Simulation summary

Q: What does DFT (r2SCAN) give for EuCmV2O8 (I-4m2)?
A: The electrons per atom (filled shells, Cm 5f) is 7.1, the band centre from the valence band top (filled shells, Cm 5f) is -0.44 eV, the electrons per atom (filled shells, V 3d) is 2.9, the band centre from the valence band top (filled shells, V 3d) is -3.61 eV, the electrons per atom (filled shells, O 2p) is 4.8 and the band centre from the valence band top (filled shells, O 2p) is -2.58 eV.

Q: What does DFT (r2SCAN) give for Ru5Rh7 (Cmmm)?
A: The electrons per atom (filled shells, Ru 4d) is 7.1, the band centre from the Fermi level (filled shells, Ru 4d) is -3.15 eV, the electrons per atom (filled shells, Rh 4d) is 8.1 and the band centre from the Fermi level (filled shells, Rh 4d) is -3.21 eV.

Q: What does DFT (r2SCAN) give for TiAu3Zn (C2/m, no. 12)?
A: The electrons per atom (filled shells, Ti 3d) is 2.9, the band centre from the Fermi level (filled shells, Ti 3d) is -1.86 eV, the electrons per atom (filled shells, Au 5d) is 9.7, the band centre from the Fermi level (filled shells, Au 5d) is -5.05 eV, the electrons per atom (filled shells, Zn 3d) is 10 and the band centre from the Fermi level (filled shells, Zn 3d) is -7.78 eV.

Q: What does r²SCAN+rVV10 give for H2TeO4 (P2_1/c, no. 14)?
A: The electrons per atom (filled shells, H 1s) is 0.3, the band centre from the valence band top (filled shells, H 1s) is -6.05 eV, the electrons per atom (filled shells, Te 5s) is 0.7, the band centre from the valence band top (filled shells, Te 5s) is -10.27 eV, the electrons per atom (filled shells, Te 5p) is 1.3 and the band centre from the valence band top (filled shells, Te 5p) is -5.98 eV.

Q: What does DFT (r2SCAN) give for Y2Co3CuGe4 (P-4m2, no. 115)?
A: The electrons per atom (filled shells, Ge 4s) is 1.4, the band centre from the Fermi level (filled shells, Ge 4s) is -9.11 eV, the electrons per atom (filled shells, Ge 4p) is 3.1 and the band centre from the Fermi level (filled shells, Ge 4p) is -3.42 eV.

Q: What does r²SCAN+rVV10 give for NiS2 (P2_1/c, no. 14)?
A: The electrons per atom (filled shells, Ni 3d) is 8.7, the band centre from the Fermi level (filled shells, Ni 3d) is -2.42 eV, the electrons per atom (filled shells, S 3p) is 4.3 and the band centre from the Fermi level (filled shells, S 3p) is -5.20 eV.

Q: What does DFT (r2SCAN) give for Ag2AlBS4 (I-4)?
A: The electrons per atom (filled shells, Ag 4d) is 9.8, the band centre from the valence band top (filled shells, Ag 4d) is -3.04 eV, the electrons per atom (filled shells, Al 3p) is 1.6, the electrons per atom (filled shells, B 2p) is 2.3, the electrons per atom (filled shells, S 3p) is 4.7 and the band centre from the valence band top (filled shells, S 3p) is -3.39 eV.

Task: estimate the r²SCAN+rVV10 result for LuCmTe3 (Cmcm).
Answer: electrons per atom (filled shells, Lu 5d) 2.0, electrons per atom (filled shells, Lu 4f) 14, band centre from the valence band top (filled shells, Lu 4f) -5.51 eV, electrons per atom (filled shells, Cm 6d) 2.0, electrons per atom (filled shells, Cm 5f) 7.1 and band centre from the valence band top (filled shells, Cm 5f) -4.02 eV

Task: estimate the DFT (r2SCAN) result for WGa12Al6 (R-3).
Answer: electrons per atom (filled shells, Al 3p) 2.0 and band centre from the Fermi level (filled shells, Al 3p) -4.41 eV

Task: estimate the DFT (r2SCAN) result for TaIr2 (C2/m, no. 12).
Answer: electrons per atom (filled shells, Ta 5d) 3.9, band centre from the Fermi level (filled shells, Ta 5d) -3.71 eV, electrons per atom (filled shells, Ir 5d) 7.9 and band centre from the Fermi level (filled shells, Ir 5d) -3.64 eV

Task: estimate the DFT (r2SCAN) result for Y2IrAuIn4 (Amm2, no. 38).
Answer: electrons per atom (filled shells, In 5s) 1.1, band centre from the Fermi level (filled shells, In 5s) -6.12 eV, electrons per atom (filled shells, In 5p) 2.3 and band centre from the Fermi level (filled shells, In 5p) -3.07 eV

Q: What does DFT (r2SCAN) give for Ba3CaPt (P4_1, no. 76)?
A: The electrons per atom (filled shells, Ba 5p) is 6.0, the band centre from the Fermi level (filled shells, Ba 5p) is -14.47 eV, the electrons per atom (filled shells, Pt 5d) is 9.5 and the band centre from the Fermi level (filled shells, Pt 5d) is -3.22 eV.

Task: estimate the r²SCAN+U result for MnTi3(PO4)6 (R3, no. 146).
Answer: electrons per atom (filled shells, Mn 3d) 4.7, band centre from the Fermi level (filled shells, Mn 3d) -4.28 eV, electrons per atom (filled shells, Ti 3d) 1.9, band centre from the Fermi level (filled shells, Ti 3d) -3.96 eV, electrons per atom (filled shells, P 3p) 1.0 and band centre from the Fermi level (filled shells, P 3p) -5.13 eV

Task: estimate the DFT (r2SCAN) result for NaLa2SbO6 (R-3).
Answer: electrons per atom (filled shells, La 5d) 1.1, band centre from the valence band top (filled shells, La 5d) -2.09 eV, electrons per atom (filled shells, La 4f) 0.2, band centre from the valence band top (filled shells, La 4f) -1.35 eV, electrons per atom (filled shells, Sb 5s) 0.7 and band centre from the valence band top (filled shells, Sb 5s) -7.00 eV

Q: What does DFT (r2SCAN) give for Eu2BiS4 (Pnma, no. 62)?
A: The electrons per atom (filled shells, S 3p) is 4.7 and the band centre from the Fermi level (filled shells, S 3p) is -2.50 eV.

Q: What does r²SCAN+rVV10 give for Ag2HgSnTeS3 (Cm, no. 8)?
A: The electrons per atom (filled shells, Ag 4d) is 9.8, the band centre from the valence band top (filled shells, Ag 4d) is -3.58 eV, the electrons per atom (filled shells, Hg 5d) is 10, the band centre from the valence band top (filled shells, Hg 5d) is -7.03 eV, the electrons per atom (filled shells, Sn 5s) is 1.2 and the band centre from the valence band top (filled shells, Sn 5s) is -8.82 eV.